When unstrained SiO2 (amorphous, fused quartz glass) is measured, the density is 2.2 g/cm³ (293 K). According to r²SCAN, SiO2 (Cmcm) (-0.5% biaxial strain in the (100) plane) has a lattice constant a of 9.726 Å, a lattice constant b of 10.29 Å, a lattice constant c of 8.949 Å, a density of 1.782 g/cm³, a mean distance to the nearest neighbour of 1.603 Å and a shortest distance from O to its first shell of neighbours of 1.597 Å. According to GGA-PBE, CaAg (Cmcm, orthorhombic) (biaxially strained by -0.5% in the (001) plane) has a density of states within about 0.2 eV of the Fermi level of 0.595 states/eV per atom, a mean Fermi velocity of 5.579 10⁵ m/s, an energy relative to the unstrained cell of 0.309 meV/atom and a mean in-plane stress, positive in tension of -0.259 GPa. Measurements on unstrained SiC (cubic, F-43m) find a smallest direct gap of 6.0 eV (300 K). According to GW (G0W0 from PBEsol), 4H-SiC (biaxially strained by -1.5% in the (10-10) plane) has a theoretical smallest direct gap of 4.246 eV. At the PBE+D3(BJ) level, VPtS₄ (P2/m, monoclinic) (pressurized to 1 GPa) shows a density of states within about 0.2 eV of the Fermi level of 0.425 states/eV per atom, a spin polarisation near the Fermi level of 73.89 % and a largest spin moment on one atom of 1.139 μB. According to GGA-PBEsol, Hf₃V₂Al₃ (P6₃/mcm, hexagonal) has a formation energy of -0.28 eV/atom. At the GGA-PBE level, PrLa₃Fe₅Sb₈ (Amm2, orthorhombic) shows a volume of 24.1 Å³/atom. At the GFN1-xTB (tight binding) level, HfZrSi₄N₈ (Pm, monoclinic) shows a volume of 12.9 Å³/atom. According to PET-MAD-S 1.6 (machine-learned potential), Hf₃Ru₂ (P6₃/m, hexagonal) has a volume of 19.5 Å³/atom. According to GGA-PBE, Ti₂CdPb (Pmmm, orthorhombic) (biaxially strained by +1.5% in the (001) plane) has a lowest optical phonon at the zone centre (negative if imaginary) of 60.63 cm⁻¹. Experimentally, Ag2S (P21/c) has a static permittivity of 10 (300 K). According to GGA-PBEsol, Ag₂S (P2₁/m, monoclinic) (remark: doubtful) has a static dielectric constant of 14.0. At the rev-vdW-DF2+U level, MnZnTe2 (Cm) shows a largest spin moment on one atom of 4.525 μB. According to GGA-PBEsol, Ba₂PbO₄ (Pbam, orthorhombic) (remark: without LO-TO splitting) has a highest zone-center phonon frequency of 494 cm-1. At the GGA-PBE level, CoVAsO₆ (Cc, monoclinic) (remark: doubtful: it includes the strain energy of another functional's geometry) shows a formation energy of -1.42 eV/atom. According to LDA, delta-TiH2 (Fm-3m) (-2.4% uniaxial strain along [111]) (remark: without LO-TO splitting) has a highest zone-center phonon frequency of 1397 cm-1. According to LDA, Ga2AlSbAs2 (P3m1) has a lowest optical phonon at the zone centre (negative if imaginary) of 49.30 cm⁻¹. According to PET-MAD-S 1.6 (machine-learned potential), 2H-AlN (biaxially strained by -2.4% in the (10-10) plane) has an energy relative to the unstrained cell of 15.48 meV/atom and a mean in-plane stress, positive in tension of -10.20 GPa.